HSE predicts that Vac(P) in Na2Ge3P3 (C2/m) (4i site at (0.25, 0, 0.8)) has a transition level ε(+/0) measured from the VBM of 0.23 eV, a transition level ε(+/0) measured down from the CBM of 1.50 eV, a transition level ε(0/−) measured from the VBM of 0.65 eV and a transition level ε(0/−) measured down from the CBM of 1.07 eV.
HSE predicts that F(Te) in Cu2CdSnTe2S2 (Fmm2) has a transition level ε(+/−) measured from the VBM of 0.35 eV and a transition level ε(+/−) measured down from the CBM of 0.21 eV.
r2SCAN with HSE06 band edges predicts that Nb(Zr) in Zr(PO4)F (C2/c) has a transition level ε(+/0) measured from the VBM of 3.75 eV, a transition level ε(+/0) measured down from the CBM of 2.38 eV, a transition level ε(0/−) measured from the VBM of 4.95 eV and a transition level ε(0/−) measured down from the CBM of 1.18 eV.
HSE predicts that Se(i) in Sn2TeSe6 (C2/m) (remark: further charges may be stable) has a transition level ε(2+/0) measured from the VBM of 0.32 eV and a transition level ε(2+/0) measured down from the CBM of 0.27 eV.
DD-RSH-CAM gives Sr(i) in SrZrF6 (Cmme) (remark: further charges may be stable) a transition level ε(+/0) measured from the VBM of 10.37 eV and a transition level ε(+/0) measured down from the CBM of 2.21 eV.
DD-RSH-CAM gives Vac(Ge) in AlGeP (P3m1) (Wyckoff 1c, x = 2/3, y = 1/3, z = 0.65) (remark: further charges may be stable) a transition level ε(0/−) measured from the VBM of 0.85 eV, a transition level ε(0/−) measured down from the CBM of 0.47 eV, a transition level ε(−/2−) measured from the VBM of 1.31 eV and a transition level ε(−/2−) measured down from the CBM of 0.01 eV.
HSE gives As vacancy in chalcopyrite CdGeAs2 (I-42d) (remark: further charges may be stable) a transition level ε(+/−) measured from the VBM of 0.20 eV and a transition level ε(+/−) measured down from the CBM of 0.32 eV.
HSE gives Va(O) in Ag2VO2(AsO4) (P-1) (2i site at (0.4, 0.62, 0.31)) (remark: further charges may be stable) a transition level ε(2+/+) measured from the VBM of 0.64 eV, a transition level ε(2+/+) measured down from the CBM of 2.26 eV, a transition level ε(+/0) measured from the VBM of 1.56 eV and a transition level ε(+/0) measured down from the CBM of 1.35 eV.
r2SCAN with HSE06 band edges gives Mn(Pt) in BaLa2PtO5 (P4/mbm) a transition level ε(+/0) measured from the VBM of 1.77 eV and a transition level ε(+/0) measured down from the CBM of 1.90 eV.
r2SCAN with HSE06 band edges gives F(S) in NaCuTiS3 (Pnma) (Wyck. 4c, x/a = 0.09, y/b = 0.25, z/c = 0.57) (remark: further charges may be stable) a transition level ε(+/0) measured from the VBM of 0.70 eV and a transition level ε(+/0) measured down from the CBM of 0.26 eV.
HSE predicts that Ga(Ge) in alpha-GeTe has a transition level ε(0/−) measured from the VBM of 0.00 eV and a transition level ε(0/−) measured down from the CBM of 0.73 eV.
DD-RSH-CAM predicts that Vac(Na) in Na2Ga2GeO6 (C2/m) (remark: further charges may be stable) has a transition level ε(+/0) measured from the VBM of 1.87 eV and a transition level ε(+/0) measured down from the CBM of 5.30 eV.
HSE gives Ni(i) in a-O-Ta (28.6 at.% Ta, balance O) (average over sites) (remark: this method failed its lab check; a learned potential made the glass; the carrier often lies away from the defect) a transition level ε(4+/3+) measured from the VBM of 1.46 eV, a transition level ε(4+/3+) measured down from the CBM of 3.42 eV, a transition level ε(4+/2+) measured from the VBM of 1.14 eV and a transition level ε(4+/2+) measured down from the CBM of 3.74 eV.
HSE predicts that W(Ta) in NaTa3O8 (Ibam) (8j site at (0.24, 0.26, 0)) has a transition level ε(0/−) measured from the VBM of 4.00 eV and a transition level ε(0/−) measured down from the CBM of 0.23 eV.
r2SCAN with HSE06 band edges gives Nb(Zr) in La4Zr3O12 (P1) (Wyck. 1a, frac. coords. 0.72 0.41 0.88) a transition level ε(+/0) measured from the VBM of 4.17 eV, a transition level ε(+/0) measured down from the CBM of 1.30 eV, a transition level ε(0/−) measured from the VBM of 4.66 eV, a transition level ε(0/−) measured down from the CBM of 0.81 eV, a transition level ε(−/2−) measured from the VBM of 4.76 eV and a transition level ε(−/2−) measured down from the CBM of 0.71 eV.
DD-RSH-CAM gives Vac(O) in Tl2(IO3)3 (P-1) (2i site at (0.41, 0.2, 0.41)) (remark: From another starting structure this defect rearranged the whole cell, so a lower form exists, its energies are upper limits, and its levels may be wrong) a transition level ε(2+/0) measured from the VBM of 1.72 eV and a transition level ε(2+/0) measured down from the CBM of 2.12 eV.